{"formula": "amorphous In-Ga-Zn oxide (In:Ga:Zn = 2:1:1)", "case": "H atom (neighbours Zn at 1.61 Å (which has 3 O), In at 2.09 Å (5 O); nearest O at 2.46 and 2.65 Å) at interstitial H (charge -1; as H on metal; nearest metals Zn at 1.6 Å, In at 2.1 Å, Ga at 2.7 Å, Zn at 2.8 Å and In at 3.2 Å)", "xc": "r2SCAN", "remark": "such values missed their lab check, which had only other elements; a learned potential made the glass; usually not the lowest form at this charge", "quadrupolar coupling C_Q(²H) [MHz]": 0.063, "electric-field-gradient (EFG) asymmetry η": 0.22}
{"formula": "gallium zinc oxide (amorphous, 5 Ga per 1 Zn)", "case": "H atom (neighbours Ga at 1.56 Å (which has 4 O); nearest O at 2.55 and 2.58 Å) at interstitial H (charge -1; as H on metal; nearest metals Ga at 1.6 Å, Ga at 2.5 Å, Ga at 2.8 Å, Ga at 3.0 Å and Ga at 3.3 Å)", "xc": "HSE06 on r2SCAN geometries", "remark": "such values missed their lab check, which had only other elements; a learned potential made the glass; usually not the lowest form at this charge", "quadrupolar coupling C_Q(²H) [MHz]": 0.073, "electric-field-gradient (EFG) asymmetry η": 0.08}